{"compound": "HoCu4Al8", "space_group": "I4/mmm, tetragonal", "method": "r2SCAN+rVV10", "share of the equilibrium shape on {001} [%]": 1.4}
{"compound": "SrNiSi3", "space_group": "I4mm, tetragonal", "method": "r²SCAN", "share of the equilibrium shape on {001} [%]": 0.9}
{"compound": "CuHg3Se4", "space_group": "I-42m, tetragonal", "method": "r2SCAN+rVV10", "share of the equilibrium shape on {001} [%]": 4.5}
{"compound": "BaMnSbF", "space_group": "P4/nmm, tetragonal", "method": "r2SCAN+rVV10", "share of the equilibrium shape on {001} [%]": 0.0}
{"compound": "AcIr2In2", "space_group": "I4/mmm", "method": "r2SCAN+rVV10", "share of the equilibrium shape on {001} [%]": 1.2}
{"compound": "K2NiF4-type Sr2FeO4", "method": "r²SCAN", "share of the equilibrium shape on {001} [%]": 39.5}
{"compound": "Ta3Be2", "space_group": "P4/mbm, tetragonal", "method": "r²SCAN", "share of the equilibrium shape on {001} [%]": 4.4}
{"compound": "BaCu2O2", "space_group": "I41/amd", "method": "r²SCAN", "share of the equilibrium shape on {001} [%]": 1.8}
{"compound": "ordered CdSn0.5Si0.5P2", "space_group": "I-4, tetragonal", "method": "r2SCAN+rVV10", "share of the equilibrium shape on {001} [%]": 1.1}
{"compound": "ZrPt8", "space_group": "I4/mmm, tetragonal", "method": "r2SCAN+rVV10", "share of the equilibrium shape on {001} [%]": 2.9}
{"compound": "Ba7Bi3O2", "space_group": "I4/mmm, tetragonal", "method": "r²SCAN", "share of the equilibrium shape on {001} [%]": 29.4}
{"compound": "NaAuGa3", "space_group": "I4mm", "method": "r2SCAN+rVV10", "share of the equilibrium shape on {001} [%]": 2.3}